First-principles data

Q: What does r2SCAN with HSE06 band edges give for Cl on O's site in CaBi2O4 [C2/c] (site 8f at 0.1 0.06 0.28)?
A: The ε(1+/1-) − Ev is 3.03 eV and the Ec − ε(1+/1-) is 0.64 eV.